Calculated properties

Calculations on barium phosphide (BaP8) (P-1, no. 2) with AMSET without the carriers' screening of phonons (r2SCAN's bands fitted to HSE06's, with spin-orbit coupling) yield a p-type Seebeck coefficient S (10¹⁹ cm⁻³, 300 K, AMSET) of 357 μV/K, a hole conductivity σp from AMSET (10¹⁹ holes/cm³, 300 K) of 37 S/cm, a μh (AMSET, 300 K, second-best axis) of 28 cm²/Vs, a polar optical phonon scattering rate of holes in the pure crystal at 300 K of 57.9 per ps and a POP share of the total hole scattering rate at 300 K (pure crystal) of 90 %. With AMSET (r2SCAN's bands fitted to HSE06's, with spin-orbit coupling), we obtain for AlPN2 (Cc) (temperature: 300, bands: hse06, carriers: holes, doping: 19) a p-type Seebeck coefficient S (10¹⁹ cm⁻³, 300 K, AMSET) of 257 μV/K, a p-type PF_max (AMSET, 300 K) of 7.0 μW/(cm K²) and a maximum p-type thermoelectric figure of merit at 300 K (assumed κL) of 0.19. Calculations on AgCl (P63/mmc) (temperature: 300, carriers: holes, doping: 19) with AMSET in r2SCAN with spin-orbit coupling yield a p-type Seebeck coefficient S (10¹⁹ cm⁻³, 300 K, AMSET) of 362 μV/K. With AMSET in r2SCAN with spin-orbit coupling, we obtain for NaZnPS4 (I-4, no. 82) a p-type Seebeck coefficient S (10¹⁹ cm⁻³, 300 K, AMSET) of 571 μV/K. Calculations on YSeF (yttrium fluoroselenide) (P-6m2, no. 187) (temperature: 300, bands: hse06, carriers: holes, doping: 19) with AMSET (r2SCAN's bands fitted to HSE06's, with spin-orbit coupling) yield a p-type Seebeck coefficient S (10¹⁹ cm⁻³, 300 K, AMSET) of 233 μV/K, a p-type PF_max (AMSET, 300 K) of 5.8 μW/(cm K²) and a maximum p-type thermoelectric figure of merit at 300 K (assumed κL) of 0.13. With AMSET (r2SCAN's bands fitted to HSE06's, with spin-orbit coupling), we obtain for La2O2Te (I4/mmm) (temperature: 300, bands: hse06, carriers: holes, doping: 19) a p-type Seebeck coefficient S (10¹⁹ cm⁻³, 300 K, AMSET) of 241 μV/K, a p-type PF_max (AMSET, 300 K) of 10.2 μW/(cm K²) and a maximum p-type thermoelectric figure of merit at 300 K (assumed κL) of 0.17. With AMSET (r2SCAN's bands fitted to HSE06's, with spin-orbit coupling), we obtain for Cs2TlBiBr6 (P21/c) (temperature: 300, bands: hse06, carriers: holes, doping: 19) a p-type Seebeck coefficient S (10¹⁹ cm⁻³, 300 K, AMSET) of 135 μV/K. Calculations on zinc beryllium sulfide (ZnBe4S5) (P21, no. 4) with AMSET (r2SCAN's bands fitted to HSE06's, with spin-orbit coupling) yield a p-type Seebeck coefficient S (10¹⁹ cm⁻³, 300 K, AMSET) of 317 μV/K, a polar optical phonon scattering rate of holes in the pure crystal at 300 K of 27.4 per ps and a POP share of the total hole scattering rate at 300 K (pure crystal) of 84 %. Calculations on potassium yttrium copper sulfide (KY2CuS4) (Cmcm, no. 63) (temperature: 300, bands: hse06, carriers: holes, doping: 19) with AMSET (r2SCAN's bands fitted to HSE06's, with spin-orbit coupling) yield a p-type Seebeck coefficient S (10¹⁹ cm⁻³, 300 K, AMSET) of 288 μV/K. With AMSET (r2SCAN's bands fitted to HSE06's, with spin-orbit coupling), we obtain for lithium copper sulfide (Li3CuS2) (P-4m2, no. 115) (temperature: 300, bands: hse06, carriers: holes, doping: 19) a p-type Seebeck coefficient S (10¹⁹ cm⁻³, 300 K, AMSET) of 367 μV/K, a p-type PF_max (AMSET, 300 K) of 19.4 μW/(cm K²) and a maximum p-type thermoelectric figure of merit at 300 K (assumed κL) of 0.35. With AMSET in r2SCAN, we obtain for lithium zinc phosphide (Li4ZnP2) (R3m, no. 160) (temperature: 300, carriers: holes, doping: 19) a p-type Seebeck coefficient S (10¹⁹ cm⁻³, 300 K, AMSET) of 292 μV/K. With AMSET (r2SCAN's bands fitted to HSE06's, with spin-orbit coupling), we obtain for beryllium palladium sulfide (Be2PdS3) (P-4m2, no. 115) a p-type Seebeck coefficient S (10¹⁹ cm⁻³, 300 K, AMSET) of 354 μV/K, a hole conductivity σp from AMSET (10¹⁹ holes/cm³, 300 K) of 33 S/cm, a hole mobility at p = 10¹⁹ cm⁻³ and 300 K (AMSET) of 21 cm²/Vs and a POP share of the total hole scattering rate at 300 K (pure crystal) of 96 %. With AMSET (r2SCAN's bands fitted to HSE06's, with spin-orbit coupling), we obtain for BeICl (Cmmm, no. 65) (temperature: 300, bands: hse06, carriers: holes, doping: 19) a p-type Seebeck coefficient S (10¹⁹ cm⁻³, 300 K, AMSET) of 380 μV/K, a p-type PF_max (AMSET, 300 K) of 5.1 μW/(cm K²), a (S²σ)_max for hole doping along the highest-PF axis (AMSET, T = 300 K) of 9.9 μW/(cm K²), a p-type power factor anisotropy at 300 K (AMSET, best-axis peak over worst-axis value at the same doping) of 37.5 and a maximum p-type thermoelectric figure of merit at 300 K (assumed κL) of 0.13. Calculations on 2H-LiNbS2 (temperature: 300, bands: hse06, carriers: holes, doping: 19) with AMSET without the carriers' screening of phonons (r2SCAN's bands fitted to HSE06's, with spin-orbit coupling) yield a p-type Seebeck coefficient S (10¹⁹ cm⁻³, 300 K, AMSET) of 202 μV/K. Calculations on mullite-type Bi2Al4O9 (temperature: 300, bands: hse06, carriers: holes, doping: 19) with AMSET (r2SCAN's bands fitted to HSE06's, with spin-orbit coupling) yield a p-type Seebeck coefficient S (10¹⁹ cm⁻³, 300 K, AMSET) of 367 μV/K, a p-type PF_max (AMSET, 300 K) of 8.3 μW/(cm K²) and a maximum p-type thermoelectric figure of merit at 300 K (assumed κL) of 0.19. Calculations on BPN2 (Pmn21) (temperature: 300, bands: hse06, carriers: holes, doping: 19) with AMSET (r2SCAN's bands fitted to HSE06's, with spin-orbit coupling) yield a p-type Seebeck coefficient S (10¹⁹ cm⁻³, 300 K, AMSET) of 245 μV/K, a p-type PF_max (AMSET, 300 K) of 12.1 μW/(cm K²) and a maximum p-type thermoelectric figure of merit at 300 K (assumed κL) of 0.33. Calculations on zinc-blende gallium phosphide (temperature: 300, carriers: holes, doping: 19) with AMSET in r2SCAN with spin-orbit coupling yield a p-type Seebeck coefficient S (10¹⁹ cm⁻³, 300 K, AMSET) of 316 μV/K. Calculations on Pb2TiGeO6 (I4mm, no. 107) (temperature: 300, bands: hse06, carriers: holes, doping: 19) with AMSET (r2SCAN's bands fitted to HSE06's, with spin-orbit coupling) yield a p-type Seebeck coefficient S (10¹⁹ cm⁻³, 300 K, AMSET) of 250 μV/K, a p-type PF_max (AMSET, 300 K) of 13.2 μW/(cm K²) and a maximum p-type thermoelectric figure of merit at 300 K (assumed κL) of 0.27. With AMSET (r2SCAN's bands fitted to HSE06's, with spin-orbit coupling), we obtain for wolframite InTaO4 (P2/c) (temperature: 300, bands: hse06, carriers: holes, doping: 19) a p-type Seebeck coefficient S (10¹⁹ cm⁻³, 300 K, AMSET) of 439 μV/K, a p-type PF_max (AMSET, 300 K) of 18.6 μW/(cm K²) and a maximum p-type thermoelectric figure of merit at 300 K (assumed κL) of 0.38.